Calculated properties

At the HISS+SOC level, the (001) surface of LaScO3 (P21/m) (12.8 Å film) (remark: doubtful: it includes the strain energy of another functional's geometry) shows a surface energy of 0.7 J m-2.
At the mBEEF level, a (100)-oriented tetragonal FrTl2Cl3 surface (I4/mmm, no. 139) (film 7.0 angstroms in thickness) (remark: doubtful: it includes the strain energy of another functional's geometry) shows a surface energy of 0.2 J m-2.